We ran r2SCAN on the (10$\bar{1}$0) facet of Mg$_6$GaSn$_2$ (space group P$\bar{6}$2m) and found that its WF is 3.86 eV.

When Ba$_2$NbO$_4$ (space group I4/mmm) is calculated with r2SCAN, the net magnetic moment μ is 0.00 Bohr magnetons per atom.